DFT results

According to PBEsol, NbMoSi4 [Cmmm] (remark: doubtful: it includes the strain energy of another functional's geometry) has a formation energy of -0.6 eV per atom.